Q: What does DFT (PBEsol) give for Sc4AlN5 in I4/m, no. 87?
A: The V/N is 11 Å³/atom.

Task: estimate the DFT (PBE) result for Zn2MgO3 in Cm, no. 8 ((001) plane strained biaxially by +1%).
Answer: V/N 12 Å³/atom

Q: What does PET-OMat-S (machine-learned potential) give for WTa2ZrC4 in Cmmm, no. 65?
A: The V/N is 11 Å³/atom.

Task: estimate the EAM (force field) result for Ni3Co4Fe7 in P4/mmm, no. 123 (-2.25% uniaxial deformation along [001]).
Answer: V/N 11 Å³/atom

Q: What does DFT (PBE) give for TaTiCSi in R3m, no. 160?
A: The V/N is 14 Å³/atom.

Q: What does PBE+U give for Gd3Au3Ga8 in Immm?
A: The V/N is 20 Å³/atom.

Task: estimate the DFT-LDA result for TaZrSi2 in P4/mmm, no. 123.
Answer: V/N 17 Å³/atom

Q: What does GFN1-xTB (tight binding) give for Ga4ZnMgO8 in F-43m, no. 216 ((110) plane strained biaxially by -2.4%)?
A: The V/N is 11 Å³/atom.